the reaction COH* → OH* + C* on Al/Ni-terminated NiAl(110) was studied in harmonic transition-state theory on rev-vdW-DF2 (remark: this method missed its lab check on barriers), where its decadic logarithm of the forward rate coefficient in s⁻¹ at 200 °C equals 9.3, its decadic logarithm of the forward rate coefficient in s⁻¹ at 300 °C equals 9.9, its decadic logarithm of the forward rate coefficient in s⁻¹ at 400 °C equals 10.3 and its log10(k$_{rev}$/s⁻¹) at 300 °C, per site at unit coverages equals 1.6.

AlH(ads) → Al(ads) + H(ads) on Al$_3$Ta(110) (Al termination) was studied in harmonic transition-state theory on rev-vdW-DF2 (remark: this method missed its lab check on barriers), where its decadic logarithm of the forward rate coefficient in s⁻¹ at 200 °C equals 12.8, its decadic logarithm of the forward rate coefficient in s⁻¹ at 300 °C equals 12.8, its decadic logarithm of the forward rate coefficient in s⁻¹ at 400 °C equals 12.9 and its log10(k$_{rev}$/s⁻¹) at 300 °C, per site at unit coverages equals 11.8.

the reaction Ir(acac)3* + H* → Ir(acac)2* + Hacac* on Ir(111) (Hacac: acetylacetone (enol), acac: acetylacetonate) was studied in harmonic transition-state theory on rev-vdW-DF2 (remark: this method missed its lab check on barriers; the barrier may be far too high, as the path may not begin at the reactant's lowest pose; only an estimate, as no saddle converged), where its base-10 logarithm of the per-site forward rate constant in s⁻¹ at 200 °C and unit coverages equals -0.5, its base-10 logarithm of the per-site forward rate constant in s⁻¹ at 300 °C and unit coverages equals 2.1, its base-10 logarithm of the per-site forward rate constant in s⁻¹ at 400 °C and unit coverages equals 3.9 and its log10(k$_{rev}$/s⁻¹) at 300 °C, per site at unit coverages equals -5.0.

the elementary step CCHCHCHC* → CCHCHCC* + H* at the Al/Sc-terminated (111) surface of Al$_3$Sc was studied in harmonic transition-state theory on RPBE//rev-vdW-DF2 (remark: a much lower path may exist), where its decadic logarithm of the forward rate coefficient in s⁻¹ at 200 °C equals 0.1, its decadic logarithm of the forward rate coefficient in s⁻¹ at 300 °C equals 2.4, its decadic logarithm of the forward rate coefficient in s⁻¹ at 400 °C equals 4.0 and its log10(k$_{rev}$/s⁻¹) at 300 °C, per site at unit coverages equals 5.0.

Within harmonic transition-state theory on optB88-vdW//rev-vdW-DF2, the reaction CH3C(C)C(CH2)CH3* + O* → CH3C(C)C(CH)CH3* + OH* on Ru(0001) (remark: the same calculation in rev-vdW-DF2 missed its lab check on barriers) is found to have a base-10 logarithm of the per-site forward rate constant in s⁻¹ at 200 °C and unit coverages of -1.5, a base-10 logarithm of the per-site forward rate constant in s⁻¹ at 300 °C and unit coverages of 1.2, a base-10 logarithm of the per-site forward rate constant in s⁻¹ at 400 °C and unit coverages of 3.0 and a log10(k$_{rev}$/s⁻¹) at 300 °C, per site at unit coverages of 2.3.

Within harmonic transition-state theory on RPBE//rev-vdW-DF2, the reaction MoHCp2* → MoCp2* + H* on Si-terminated tetragonal MoSi2(112) is found to have a decadic logarithm of the forward rate coefficient in s⁻¹ at 200 °C of 10.8, a decadic logarithm of the forward rate coefficient in s⁻¹ at 300 °C of 11.4, a decadic logarithm of the forward rate coefficient in s⁻¹ at 400 °C of 11.8 and a log10(k$_{rev}$/s⁻¹) at 300 °C, per site at unit coverages of 6.6.

Within harmonic transition-state theory on optB88-vdW//rev-vdW-DF2, CH$_2$CCH$_2$* dissociation to CH$_2$CCH* + H* at the (111) surface of molybdenum (remark: the same calculation in rev-vdW-DF2 missed its lab check on barriers) is found to have a decadic logarithm of the forward rate coefficient in s⁻¹ at 200 °C of 9.5, a decadic logarithm of the forward rate coefficient in s⁻¹ at 300 °C of 10.0, a decadic logarithm of the forward rate coefficient in s⁻¹ at 400 °C of 10.5, a log10(k$_{rev}$/s⁻¹) at 300 °C, per site at unit coverages of 3.4 and a log10 of the reactive sticking probability at 300 °C of 0.0.

SiH$_3$OH* → SiH$_3$* + OH* on Si-terminated Mo$_3$Si(110) was studied in harmonic transition-state theory on RPBE//rev-vdW-DF2, where its decadic logarithm of the forward rate coefficient in s⁻¹ at 200 °C equals 8.5, its decadic logarithm of the forward rate coefficient in s⁻¹ at 300 °C equals 9.2, its decadic logarithm of the forward rate coefficient in s⁻¹ at 400 °C equals 9.7, its log10(k$_{rev}$/s⁻¹) at 300 °C, per site at unit coverages equals 10.5 and its log10 of the reactive sticking probability at 300 °C equals -0.5.

Zn(C$_2$H$_5$)* + WCl$_5$* → Zn(C$_2$H$_5$)Cl* + WCl$_4$* on W(110) was studied in harmonic transition-state theory on r²SCAN+rVV10//rev-vdW-DF2 (remark: the same calculation in rev-vdW-DF2 missed its lab check on barriers; close to its periodic image, so may depend on the cell's size; only an estimate, as no saddle converged; a reactant or product has no intact minimum), where its base-10 logarithm of the per-site forward rate constant in s⁻¹ at 200 °C and unit coverages equals 6.2, its base-10 logarithm of the per-site forward rate constant in s⁻¹ at 300 °C and unit coverages equals 7.2 and its base-10 logarithm of the per-site forward rate constant in s⁻¹ at 400 °C and unit coverages equals 7.9.

Within harmonic transition-state theory on rev-vdW-DF2, AlCl2F* → AlCl2* + F* on Al/Ir-terminated IrAl(110) (remark: this method missed its lab check on barriers; the saddle is mainly another motion than the bond's breaking) is found to have a decadic logarithm of the forward rate coefficient in s⁻¹ at 200 °C of 1.1, a decadic logarithm of the forward rate coefficient in s⁻¹ at 300 °C of 3.2, a decadic logarithm of the forward rate coefficient in s⁻¹ at 400 °C of 4.7, a log10(k$_{rev}$/s⁻¹) at 300 °C, per site at unit coverages of 8.8 and a log10 of the reactive sticking probability at 300 °C of 0.0.

the reaction of adsorbed Al(CH$_3$)$_2$ with adsorbed TiF$_4$ to give adsorbed Al(CH$_3$)$_2$F and adsorbed TiF$_3$ on Al-terminated γ-TiAl(110) was studied in harmonic transition-state theory on r²SCAN+rVV10//rev-vdW-DF2 (remark: the same calculation in rev-vdW-DF2 missed its lab check on barriers; the slab's lower magnetic state isn't used), where its base-10 logarithm of the per-site forward rate constant in s⁻¹ at 200 °C and unit coverages equals 7.1, its base-10 logarithm of the per-site forward rate constant in s⁻¹ at 300 °C and unit coverages equals 8.0 and its base-10 logarithm of the per-site forward rate constant in s⁻¹ at 400 °C and unit coverages equals 8.6.

Within harmonic transition-state theory on RPBE//rev-vdW-DF2, surface decomposition of COOH* to CO$_2$* + H* on the Si termination of NiSi$_2$(111) is found to have a decadic logarithm of the forward rate coefficient in s⁻¹ at 200 °C of 1.9, a decadic logarithm of the forward rate coefficient in s⁻¹ at 300 °C of 3.6, a decadic logarithm of the forward rate coefficient in s⁻¹ at 400 °C of 4.7 and a log10(k$_{rev}$/s⁻¹) at 300 °C, per site at unit coverages of 4.9.